Calculated properties

| Compound | Space group | System | Functional | Remark | Result |
|---|---|---|---|---|---|
| bare (111) facet of bixbyite-structured Y2O3 | - | reaction Y* + 3 HCl(g) + 2 PMe3(g) → Y vacancy holding 3 H + YCl3(PMe3)2(g) at a top Y atom (originally bonded to 5 O), surface unit cell of 1.94 nm² | rev-vdW-DF2//r2SCAN+rVV10 | not checked against measurements | overall ΔE per removed atom -2.50 eV |
| Pd adatom on clean wz-ZnO(10-10), single-adatom limit | - | - | HSE06//r2SCAN+rVV10 | the same calculation in r2SCAN+rVV10 missed its lab check on barriers | hopping diffusion barrier E_hop along the lowest-barrier direction 0.412 eV; adatom migration barrier for hopping in the second most favorable direction 0.553 eV |
| intermediate in the aqueous cleavage of the Si-N bond of Si(SiH3)3-NHSiH3 (a cluster model of silicon-rich nitride) by water | - | 3 further explicit waters, in pure water, associative path; at this point: adduct | ωB97M-V/SMD//B3LYP-D4 | - | Wiberg bond order between the central Si and the leaving N 0.69; IAO net charge q(Si) of the central atom 0.68 e; IAO partial charge of the leaving nitrogen atom -1.10 e; Wiberg bond order (WBO) of the new silicon–oxygen bond 0.43 |
| anatase TiO2 | I41/amd | Al on Ti's site next to F on O's site, charge +1, spin 1/2, about C1 symmetry, nucleus: Ti with 6 O at 1.84 to 2.07 Å, 2.07 Å from the atom with the most spin | r2SCAN on HSE06 geometries | a lower, rearranged state exists | e²qQ/h of ⁴⁷Ti 17.9 MHz; local spin population from Voronoi analysis -0.025 electrons |
| CuAu-I ordered InGaAs2 | P-4m2 | Fe replacing Ga (FeGa), μ_tot(q = 0) = 5 μB, μ_tot(q = -1) = 4 μB | HISS | a lower electronic state was found; such values missed their lab check | 0 K emission peak width (FWHM) for capture of a CBM electron by the 0 charge state 0.11 eV |
| Si(CH3)F2–OSiH3 + HF (aqueous Si–O cleavage, low-k organosilicate cluster model) | - | explicit solvation by 3 further H2O, 1 mol dm⁻³ etchant, associative mechanism as an alternative to the lowest route found | ωB97M-V/SMD//B3LYP-D4 | this method missed its lab check | activation free energy at 25 °C (largest rise from the reactants or any earlier minimum) 55.3 kJ/mol |
| amorphous In-Ga-Zn-O (In:Ga:Zn = 10:1:1) | - | Ga atom (bonded to 5 O at 1.89 to 2.00 Å), defect-free quenched configuration #6 | LAK on r2SCAN geometries | such values missed their lab check; a learned potential made the glass | ⁷¹Ga quadrupole coupling C_Q (eQV_zz/h) 23.6 MHz |
| zinc-blende ZnS | F-43m | sulfur divacancy (VS–VS), charge +2, atom: Zn with 2 S at 2.41 to 2.50 Å and 2 Zn at 2.69 to 2.75 Å, part of the defect | r2SCAN ΔSCF | such values missed their lab check, which had only other elements | Zn 2p binding energy shift with respect to the pristine bulk 0.98 eV; initial-state term of ΔEB(Zn 2p) (defective minus perfect crystal) 1.06 eV; final-state contribution to the Zn 2p core-level shift relative to the perfect crystal -0.08 eV |
| N-doped monoclinic HfO2 (P21/c) with N on 3.12% of anion sites and charge-compensating vacancies on 1.56% of O sites | - | pseudomorphic to the polar phase's (001) plane biaxially strained by 0%, adopting its own minimum-energy orientation, Hf32O61N2 cell | r2SCAN+rVV10 | not checked against measurements | direction-averaged clamped-strain static permittivity 17.2; clamped static out-of-plane κ for the long axis along the film normal and the 2-fold axis in the film plane 14.9; mean high-frequency relative permittivity 4.67; lowest principal static dielectric constant at constant strain 14.5; intermediate principal static dielectric constant (strain-clamped) 18.5; greatest principal value of the static relative permittivity tensor at zero strain change 18.6 |
| SiH2Cl2* → SiH2Cl* + Cl* on CsCl-type RuSi(110), Ru/Si termination, 6.2 CO per nm² precoverage | - | 0.97 nm² surface supercell | harmonic transition-state theory on r2SCAN+rVV10//rev-vdW-DF2 | the same calculation in rev-vdW-DF2 missed its lab check on clean surfaces' barriers; the surface itself rearranges | log10 of the reverse reaction rate per site in s⁻¹ at unit coverages and 300 °C 3.8 |
| wurtzite AlN | P63mc | Hf on Al's site next to Zr on Al's site, charge -1, spin 1/2, about Cs symmetry, nucleus: Al with 4 N at 1.83 to 1.90 Å, 3.22 Å from the atom with the most spin, mean of 2 alike | HSE06 hybrid DFT | - | e²qQ/h of ²⁷Al -3.51 MHz; electric field gradient asymmetry parameter 0.74; local spin population from Voronoi analysis 0.005 electrons; integrated s spin density inside the atomic PAW sphere 0.003 electrons; p-orbital spin population in the atom's PAW sphere 0.002 electrons |
| tantalum silicide (TaSi2) | P6222 | Rh_i diffusion | RPBE on r2SCAN geometries | not checked against measurements | activation energy for migration in the [100] direction 1.82 eV; activation energy for migration in three dimensions 2.12 eV; dissolution energy of Rh at the rate-limiting saddle point (reference: bulk rhodium) 3.90 eV |
| Ag_2 on hydroxylated m-HfO2(-111) (2.3 terminal and 2.3 bridging OH groups per nm²) | - | best structure from the search, no reaction with the substrate | rev-vdW-DF2 | the same calculation in r2SCAN+rVV10 missed its lab check | cluster binding energy per atom vs. separated adatoms on the surface (positive = bound) 0.90 eV; energy cost of splitting off one atom as an isolated adatom 1.80 eV; formation energy per metal atom (reference: bulk metal) 1.25 eV; cohesive energy per atom of the adsorbed cluster, including its bonding to the surface, vs. free atoms (positive = bound) 1.52 eV |
| OH-terminated α-cristobalite SiO2(101) with 4.9 single Si-OH groups per nm² | - | band of the O-H stretch of weakly hydrogen-bonded OH bonded to Si (the higher in wavenumber of 2 such; 2 modes per cell) at the reacting site before the step O-H* + Mo(NMe2)4 → O-Mo(NMe2)3* + HNMe2, 1.6 nm² supercell | r2SCAN+rVV10 | such values missed their lab check in r2SCAN+rVV10 | intensity-weighted average harmonic wavenumber 3773 1/cm; harmonic frequency with H replaced by D 2748 1/cm |
| HfSiO4 | I41/amd | N–Y complex (NO–YHf), lowest-energy structure taken separately for each charge | HSE06 hybrid DFT | the pair may not be bound; the supercell may bias an open shell's anisotropy; not checked against measurements | algebraically smallest eigenvalue of Pij, the elastic dipole tensor, in the -1 charge state with EF at the valence-band edge (positive if the crystal expands) 14.3 eV; intermediate principal value of the force dipole tensor (elastic dipole, positive for dilation of the crystal) in the -1 charge state, EF at the valence band top 16.6 eV; elastic dipole tensor, max. principal value (q = -1, EF at VBM, > 0 for expansion) 19.7 eV |
| Mo3Si | Pm-3n | Al migration by the vacancy mechanism, on Mo's site, paired with a vacancy of Mo | r2SCAN meta-GGA | not checked against measurements | impurity–vacancy binding energy (positive if attractive) 0.30 eV |